{"compound": "rhombohedral Sb1 Sc1 Se2 Te1", "space_group": "R3m", "system": "two-dimensional crystal, layer number N = 1", "method": "PBE+D3(BJ)", "E_f [eV per atom]": -0.73}
{"compound": "orthorhombic O3 Pb1 S1", "space_group": "Pnma", "system": "(001) facet, film 13.5 angstroms in thickness", "method": "SevenNet-l3i5 (machine-learned potential)", "E_surf [J/m2]": 0.19}
{"compound": "tetragonal Co1 Ni1 Si4", "space_group": "P4/nmm", "system": "(100) facet, film 3.8 angstroms in thickness", "method": "GGA-PBEsol", "mean density of states in a window of roughly ±0.2 eV centred on EF [states/eV per atom]": 0.518}
{"compound": "monoclinic In1 N3 Sc2", "space_group": "C2/m", "system": "(100) facet, film 14.4 angstroms in thickness", "method": "GGA-PBEsol", "calculated energy band gap [eV]": 0.00}